Computed values

Compound	Symmetry	Case	Theory	Remark	Result
amorphous Ga-Zn oxide (Ga:Zn = 1:1)	-	Zn atom (bonded to 5 O; 3.83 Å from the defect) at an O vacancy holding one H (charge +1; as H on metal; the missing O was bonded to 2 Ga and 1 Zn; nearest metals Ga at 1.8 Å, Zn at 2.1 Å, Ga at 2.8 Å, Zn at 2.9 Å and Ga at 3.2 Å)	DFT (r2SCAN)	not checked against measurements; a learned potential made the glass; without the cell's charged background, about 0.2 eV higher per unit of positive charge; with the core hole its sign may differ	initial-state Zn 1s binding-energy shift (relative to its element's mean in the defect-free film) -0.26 eV; initial-state Zn 1s binding-energy shift (relative to the same atom without the defect) -0.03 eV
otherwise H-saturated Si(110) surface	-	band of the Si-H stretch of SiH bonded to Ge and two Si (one mode per cell) beside the reacting site before the step AsH3(g) → AsH2* + H* (at two bonded surface atoms (bare Ge and bare Ge)), computational cell 1.3 nm² in area	rev-vdW-DF2	-	mean length of the stretching bonds 1.511 Å
α-cristobalite SiO2(101) surface with 4.9 single silanol groups per nm²	-	C atom (in C8H19MoN2S; bonded to N and 3 C; one of 2 alike) of the adsorbed product of the step O-Mo(NtBu)2(NMe2)* + H2S → O-Mo(NtBu)2(SH)* + HNMe2 (earlier: Mo(NtBu)2(NMe2)2 binds at O-H and loses NMe2 as HNMe2), surface coverage 0.61 nm⁻²	r2SCAN ΔSCF on r2SCAN+rVV10 geometries	its lab check passed, but had no case like this; the product may have lower forms	core-level C 1s binding energy (from the vacuum level of the adsorbate-free surface, calibrated to one measured line) 291.31 eV
gaseous Co(CO)2(NO)(SMe2)⁻	-	doublet, in loosely held pieces, anion of: dicarbonyl(dimethyl sulfide)(nitrosyl)cobalt	ωB97X-D3(BJ)	-	shortest Co-C distance 1.763 Å; Co-N distance 1.708 Å; Co-S distance 4.691 Å
Ti3AlC(001)/m-HfO2(001)/Ti3AlC(001) stack	-	O atom (bonded to 3 Hf at 2.00 to 2.14 Å; 2.7 Å from the defect's centre; 4.3 Å into the monoclinic HfO2(001) from the electrode's outer plane) at Mg on Hf's site (2.9 Å into the monoclinic HfO2(001) from the electrode's outer plane) in a stack	r2SCAN ΔSCF	atoms' shifts narrowly missed their lab check; one small model of the interface; the stack's own moments are left out	core-level O 1s binding-energy shift (relative to the same atom without the defect) -0.60 eV
amorphous InGaZnO_x (In/Ga/Zn molar ratio 5/1/6)	-	O atom (bonded to 1 In, 1 Ga and 2 Zn; 2.85 Å from the defect) at interstitial H (charge +1; as a hydroxyl; nearest metals Zn at 2.4 Å, Zn at 2.4 Å, In at 2.6 Å, Ga at 2.7 Å and In at 2.9 Å)	HSE06 on r2SCAN geometries	such values missed their lab check; a learned potential made the glass	quadrupole coupling C_Q of ¹⁷O 2.06 MHz
H-terminated Ge(100)-(2×1) (one H per dimer atom)	-	etch step (*Ge)Ge(OH)3 + H2O(g) → *GeH + Ge(OH)4(g) (H2O breaking the last Ge-Ge back bond; once the site has reacted with 2 H2O), simulation box with 1.28 nm² in-plane area	transition-state theory on RPBE//r2SCAN+rVV10	r2SCAN+rVV10 missed its lab check on barriers	log10 of the rate of crossing the barrier in s⁻¹ (from the gas at 1 Torr, per free site, 25 °C) -23.0; log10 of the rate of crossing the barrier in s⁻¹ (from the gas at 1 Torr, per free site, 250 °C) -12.3; log10 of the rate of crossing the barrier in s⁻¹ (from the gas at 1 Torr, per free site, 600 °C) -6.5
grain boundary diffusion of Cl along the Σ5 (210)[001] symmetric tilt grain boundary in fcc Ag	-	-	RPBE	the same calculation in r2SCAN missed its lab check	energy of the substitutional Cl above the most stable state of Cl there 0.00 eV; energy of the pair of substitutional Cl and a vacancy on Ag sites above the most stable state of Cl there 0.08 eV; energy of the Cl interstitial or interstitialcy above the most stable state of Cl there 0.28 eV
shorted MFM stack of RuAl(110)/o-Hf0.5Zr0.5O2(001) (Pca21)/RuAl(110)	-	8 cation planes thick, ordered alloy, CsCl-type RuAl strained to fit the film, abrupt single-domain model, polarization counted from cubic fluorite, with 1 O added for each outermost cation at its top interface, polarized toward the top interface	TASK on r2SCAN+rVV10 geometries	the same calculation in HSE06 missed its lab check	electron barrier (interface that the polarization points away from) 1.95 eV; electron barrier (interface that the polarization points toward) 1.84 eV; hole barrier (interface that the polarization points away from) 3.39 eV; hole barrier (interface that the polarization points toward) 3.50 eV
amorphous In-Zn mixed oxide with a molar In-to-Zn ratio of 1:5	-	Zn atom (bonded to 4 O; to 3 O without the defect; 3.05 Å from the defect) at an O vacancy holding one H (charge +1; as H on metal; the missing O was bonded to 1 In and 3 Zn; nearest metals Zn at 2.1 Å, Zn at 2.2 Å, Zn at 2.4 Å, In at 2.4 Å and Zn at 3.1 Å)	LAK on r2SCAN geometries	such values missed their lab check; a learned potential made the glass	quadrupole coupling C_Q of ⁶⁷Zn -24.6 MHz
clean (111)A surface of GaAs with 2×2 reconstruction	-	reaction Sb(CH3)3(g) → Sb(CH3)2* + CH3* (dissociative adsorption; Sb(CH3)2 goes to the Ga atom and CH3 to the As atom) at two bonded surface atoms (bare Ga and bare As), slab model with a 1.66 nm² lateral cell	r2SCAN+rVV10	a structure isn't fully relaxed	Sb-Ga distance at the transition state (a bond that the reaction forms) 2.62 Å; C-As distance at the transition state (a bond that the reaction forms) 2.81 Å; Sb-C distance at the transition state (a bond that the reaction breaks) 3.09 Å; lower bound on the transition state's imaginary frequency 308 cm-1
oxygen interstitial in the subsurface region of Pt(111)	-	5 O* per cell, areal density 10.6 nm⁻², weakest-binding one moved to its minimum-energy site in the first 2.15 Å under the surface, other O* staying adsorbed	r2SCAN+rVV10 on rescaled rev-vdW-DF2 geometries	the same calculation in rev-vdW-DF2 missed its lab check on pure metals; the layer reconstructs the surface, and other reconstructions may be lower	energy relative to O on the surface 0.81 eV
CaMgSi2O6 glass	-	reaction Ca-O + HF → Ca-F + H-O of one molecule with one Ca-O bond, site: 2.43 Å Ca–O bond (typical), attacked Ca CN 7 (O), leaving O with 1 Si and 3 Ca neighbours at 105°, 110° and 117° to the bond, transition state	r2SCAN+rVV10	a learned potential made the glass; other bonds change too	Bader charge of the attacked Ca 1.63 e; Bader charge of the leaving O -1.60 e; Bader charge of the molecule's F -0.80 e; Bader charge of the transferred H 0.74 e
gas-phase dissociation BMe2(NiPr2) → BMe2 + NiPr2	-	-	ωB97M-V//ωB97X-D3(BJ)	not checked against measurements	bond dissociation energy at 0 K 5.16 eV
perovskite phase of LaLuO3	-	(110) layer biaxially strained by 0%, P-1 space group	DFT (PBEsol)	not checked against measurements	strain energy relative to the stress-free cell 7.9 meV per formula unit; mean in-plane stress (positive if tensile) -0.1 GPa
4-atom Mg cluster on clean TiSi2(001) in the C54 structure	-	putative global minimum, unreacted with the surface	RPBE	the same calculation in r2SCAN+rVV10 missed its lab check; rests on an intact structure that is metastable against reacting with the surface; the thin slab distorts; the surface is metastable, as it has a lower form	binding energy per atom against isolated adatoms (positive if bound) 0.45 eV; energy to detach one atom as an isolated adatom 0.57 eV; energy per atom relative to the bulk metal 0.19 eV; binding energy per atom against free atoms (positive if bound) 1.14 eV; energy to split into adsorbed clusters of 2 and 2 atoms 0.90 eV
the reaction CH2CHCH2* → CH2CCH2* + H* on Ni-terminated δ-Ni2Si(100) (axes b < a < c) precovered with 1.9 Cl per nm²	-	1.05 nm² cell	harmonic transition-state theory on rev-vdW-DF2	this method missed its lab check on clean surfaces' barriers	log10 of the forward rate constant in s⁻¹ (200 °C) 1.3; log10 of the forward rate constant in s⁻¹ (300 °C) 3.3; log10 of the forward rate constant in s⁻¹ (400 °C) 4.8
amorphous InGaZnO_x (In/Ga/Zn molar ratio 2/1/2)	-	O atom (bonded to 3 In and 1 Zn at 1.99 to 2.17 Å), melt-quench model no. 5, without defects	DFT (r2SCAN)	such values missed their lab check; a learned potential made the glass	quadrupole coupling C_Q of ¹⁷O -1.98 MHz; field-gradient asymmetry η 0.69
gas-phase exchange reaction Zr(N(CH3)2)4 + SiH2Cl2 → Zr(N(CH3)2)3Cl + SiH2ClN(CH3)2	-	-	ωB97M-V//ωB97X-D3(BJ)	-	Eckart tunneling factor at the highest transition state (100 °C) 1; Eckart tunneling factor at the highest transition state (200 °C) 1; Eckart tunneling factor at the highest transition state (300 °C) 1; Eckart tunneling factor at the highest transition state (400 °C) 1
trinickel silicide (Ni3Si)	Pm-3m	sulfur interstitial defect (S_i), most favorable position, S surrounded by 6 Ni and 2 Si atoms, supplied by H2S decomposition with H2 evolution	PBEsol on rescaled r2SCAN geometries	not checked against measurements; the small cell strains the interstitial, raising its energy	solution energy (without zero-point energy) 4.09 eV; solution energy (with zero-point energy from r2SCAN) 4.02 eV
OsAl	Pm-3m	-	PBEsol on rescaled r2SCAN geometries	not checked against measurements	bulk ballistic conductance per area at 300 K (along [1-21]) 1.38 ×10¹⁵ S/m²
amorphous In-Ga mixed oxide with a molar In-to-Ga ratio of 2:1	-	In atom (bonded to 6 O; 3.34 Å from the defect) at an O vacancy holding two H (charge +2; as one H on metal and a hydroxyl; the missing O was bonded to 1 In and 2 Ga; nearest metals Ga at 1.8 Å, Ga at 2.0 Å, In at 2.6 Å, In at 3.3 Å and In at 3.3 Å)	LAK on r2SCAN geometries	such values missed their lab check, which had only other elements; a learned potential made the glass; includes a lasting rearrangement of the glass	quadrupole coupling C_Q of ¹¹⁵In 120 MHz
amorphous InGaZnO_x (In/Ga/Zn molar ratio 10/1/1)	-	O atom (bonded to 4 In; 2.63 Å from the defect) at interstitial H (charge -1; as a hydroxyl; nearest metals Zn at 2.5 Å, In at 2.6 Å, In at 2.8 Å, In at 2.9 Å and In at 3.3 Å)	HSE06 on r2SCAN geometries	such values missed their lab check; a learned potential made the glass; it may ionize in a larger cell; metals trap two of the electrons, and in HSE06 such forms are almost never as stable as charge +1	quadrupole coupling C_Q of ¹⁷O 2.89 MHz
clean Cu2O(111) surface	-	C atom (in C11H19O2; bonded to 4 C; one of 2 alike) of reacted 2,2,6,6-tetramethyl-3,5-heptanedione (enol) (split into C11H19O2 (on Cu) and H (on O)), surface coverage 0.81 nm⁻²	r2SCAN ΔSCF on r2SCAN+rVV10 geometries	not checked against measurements; another termination may be more stable; the surface is metastable, as it has a lower form; includes a rearrangement of the slab; other products may be lower	core-level C 1s binding-energy shift (relative to C bonded to 4 C in gaseous Hthd, a mean over 2 such atoms) -0.26 eV; initial-state part of the C 1s shift (relative to C bonded to 4 C in gaseous Hthd, a mean over 2 such atoms) 0.99 eV; final-state (screening) part of the C 1s shift (relative to C bonded to 4 C in gaseous Hthd, a mean over 2 such atoms) -1.25 eV